Calculated properties

* Ba₂AgZn₄Ge₃ in P4̄m2: HSE06 density of states within about 0.4 eV of the Fermi level 0.282 states/eV per atom